When LuH2Se2Cl (P2_1/m, No. 11) is calculated with HSE06 hybrid DFT, the calculated lowest direct band-gap energy E_dir is 2.756 eV. We ran HSE06 hybrid DFT on B5N3PAs (Imm2, No. 44) (at 8 GPa) and found that its calculated lowest direct band-gap energy E_dir is 1.224 eV.